Simulation summary

GGA-PBE gives ZnMgSe2 (No. 8) a volume of 25.2 Å³/atom.

rSCAN gives NaNCO (No. 160) a calculated maximum gap around the Fermi energy of 4.890 eV and a calculated gap between the highest occupied and lowest unoccupied levels of 4.890 eV.

GGA-PBEsol predicts that the (110) surface of TaNbRu2 (P4/mmm) (8.7 Å film) has a density of states within about 0.2 eV of the Fermi energy of 0.952 states/eV per atom.

r2SCAN meta-GGA predicts that Al2RhRu (No. 123) has an elastic Debye temperature θ_D of 559.1 K.

r2SCAN meta-GGA gives a (111)-oriented surface of fluorite-type nickel disilicide (9.3 Å thick film) a density of states within about 0.2 eV of the Fermi energy of 0.280 states/eV per atom.

PBE0@PBE predicts that a (110)-oriented surface of monoclinic indium germanate (5.2 Å thick film) has a calculated band gap of 4.11 eV. In the lab, bulk In2Ge2O7 (C2/m) shows a band gap of 4.43 eV.

GGA-PBEsol gives a (001)-oriented surface of GeSnO4 (No. 14) (10.3 Å thick film) (remark: doubtful: it includes the strain energy of another functional's geometry) a surface energy σ of 1.55 J/m2.

GGA-PBE gives a neutral P-on-As antisite (site 2 of 3) in In8PAs7 (R3) (32-atom cell, from the pure elements) a ΔE_f of 0.03 eV.